According to r2SCAN, a crystalline TiYN2 gate on a-HfO2, with 7 interfacial O atoms per nm² (remark: a learned potential made the glass; this method failed its lab check) has an effective work function (EWF) of 3.534 eV.
At the r2SCAN level, a RhZr gate on a-Al2O3 (remark: a learned potential made the glass; this method failed a lab check: effective work function on HfO₂) shows an effective work function (EWF) of 3.814 eV.
According to r2SCAN, a crystalline TaWC2 gate on a-Al2O3, with 4.5 interfacial O atoms per nm² (remark: a learned potential made the glass; this method failed its lab check) has an effective work function (EWF) of 4.321 eV.
According to r2SCAN, crystalline Pt on amorphous Al2O3 with 4.5 O/nm² between them (remark: a learned potential made the glass; this method failed its lab check) has an effective work function (EWF) of 6.622 eV.
According to r2SCAN, a crystalline Ni3Ir gate on a-HfSiO4 (remark: a learned potential made the glass; this method failed its lab check) has an effective work function (EWF) of 5.019 eV.
According to r2SCAN, a FeLu gate on a-SiO2 (remark: a learned potential made the glass) has an effective work function (EWF) of 3.430 eV, a work function Φ of the detached electrode of 2.870 eV and an unrelaxed work of separation of 2.138 J m⁻².
At the r2SCAN level, a Sr3Ti gate on a-ZrO2 (remark: a learned potential made the glass; this method failed a lab check: effective work function on HfO₂) shows an effective work function (EWF) of 3.554 eV.
At the r2SCAN level, a Cu3Ir gate on a-SiO2 (remark: a learned potential made the glass) shows an effective work function (EWF) of 4.120 eV, a work function Φ of the detached electrode of 4.383 eV and an unrelaxed work of separation of 0.512 J m⁻².
At the r2SCAN level, a crystalline HfWC2 gate on a-HfSiO4, with 7 interfacial O atoms per nm² (remark: a learned potential made the glass; this method failed its lab check) shows an effective work function (EWF) of 4.613 eV.
According to r2SCAN, largely disordered RuZr on amorphous Al2O3 with 2 O/nm² between them (remark: a learned potential made the glass; this method failed its lab check) has an effective work function (EWF) of 3.667 eV.
According to r2SCAN, crystalline BeNi on amorphous HfO2 (remark: a learned potential made the glass; this method failed its lab check) has an effective work function (EWF) of 4.143 eV.
According to r2SCAN, a Cu gate on a-SiO2 (remark: a learned potential made the glass) has an effective work function (EWF) of 4.165 eV, a work function Φ of the detached electrode of 4.370 eV and an unrelaxed work of separation of 0.591 J m⁻².
According to r2SCAN, a Ba3Ir gate on a-Al2O3 (remark: a learned potential made the glass; this method failed a lab check: effective work function on HfO₂) has an effective work function (EWF) of 3.276 eV.
At the r2SCAN level, largely disordered PdZr on amorphous Al2O3 with 4.5 O/nm² between them (remark: a learned potential made the glass; this method failed its lab check) shows an effective work function (EWF) of 4.040 eV.
At the r2SCAN level, an Ir3Si gate on a-Al2O3 (remark: a learned potential made the glass; this method failed a lab check: effective work function on HfO₂) shows an effective work function (EWF) of 4.847 eV.
According to r2SCAN, Zr3Co on amorphous Al2O3 (remark: a learned potential made the glass; this method failed a lab check: effective work function on HfO₂) has an effective work function (EWF) of 3.654 eV.